First-principles data

Formula & Symmetry & System & Method & Remark & Principal ²⁷Al hyperfine value (smallest in size) [MHz] & Principal ²⁷Al hyperfine value (middle in size) [MHz] & Principal ²⁷Al hyperfine value (largest in size) [MHz] \\
\hline
wurtzite aluminum nitride & P63mc & magnesium substituting for aluminum paired with an aluminum vacancy defect, charge 0, spin 1, about Cs symmetry, nucleus: Al with 4 N at 1.83 to 1.89 Å, 1.89 Å from the atom with the most spin, mean of 2 alike & HSE06 & the ground state is unsure; may be spin-contaminated; the isotropic part lacks core polarization & -12.5 & -14.1 & -14.8 \\
α-alumina & - & carbon substituting for oxygen paired with zinc substituting for aluminum, charge 0, spin 1/2, about C1 symmetry, nucleus: Al with 6 O at 1.83 to 1.98 Å, 2.89 Å from the atom with the most spin & HSE06 & this charge is never the stable one; the isotropic part lacks core polarization & 17.6 & 18.4 & 23.0 \\